DFT results

At the RPBE//rev-vdW-DF2 level, the reaction of adsorbed Al(CH3)3 with adsorbed MoO2Cl2 to form adsorbed Al(CH3)3Cl and MoO2Cl on Mo(110) (remark: only an estimate, as no saddle converged) shows an activation energy relative to the separately adsorbed reactants of 0.97 eV.
According to optB88-vdW//rev-vdW-DF2, the surface reaction RuHOF3(ads) + H(ads) → RuOF3(ads) + H2(ads) on Ru(0001) (remark: the same calculation in rev-vdW-DF2 missed its lab check; further bonds break past the saddle) has an activation energy relative to the separately adsorbed reactants of 0.90 eV.